Calculated properties

clean (100) surface of TiN, reaction [C8H17S]* + MoO2Cl2 → Cl* + [C8H17S]MoO2Cl* at a full inhibitor layer of 1-octanethiol (bound by OctSH → C8H17S* + ½ H2; 5.6 per nm²), less one molecule per cell,, surface cell area 1.78 nm² | r2SCAN+rVV10 (remark: not checked against measurements; in the adsorbed product the ligand only bridges to the surface; other bonds change too; the reference layer relaxed to a lower form) | adsorbed-product state energy with respect to the isolated reactants -2.72 eV
amorphous HfO2 with 6.7 OH per nm², reaction C6H6N* + H2O → aniline + OH* at a full inhibitor layer of aniline (bound by aniline + OH* → C6H6N* + H2O; 4.2 per nm²), 1.19 nm² cell | HSE06-D3(BJ)//r2SCAN+rVV10 (remark: r2SCAN+rVV10 missed its lab check on layers' densities and losses; one patch of a glass that a learned potential made) | adsorbed-product state energy with respect to the isolated reactants -0.51 eV | overall reaction energy, separated reactants to separated products 0.04 eV | product desorption energy 0.55 eV
bare Rh(111), reaction C5H14NSi* → CH2* + C4H12NSi* at a full inhibitor layer of (dimethylamino)trimethylsilane (bound by SiMe3(NMe2) → SiC5H14N* + ½ H2; 2.0 per nm²), 0.99 nm² cell | rev-vdW-DF2//r2SCAN+rVV10 (remark: r2SCAN+rVV10 missed its lab check on layers' densities and losses; its electronic state is in doubt; r2SCAN+rVV10's magnetism here may be an artefact; the products may lie far above their lowest places) | heat of reaction at the DFT energy level (ΔE), to adsorbed products -0.39 eV
Mo(110), with half a layer of O in threefold hollows (2×1), reaction RuCp2 → Ru(C5H5)* + C5H5* (RuCp2 = bis(cyclopentadienyl)ruthenium), 1.12 nm² cell | optB88-vdW//r2SCAN+rVV10 (remark: not checked against measurements) | adsorbed-product state energy with respect to the isolated reactants -1.08 eV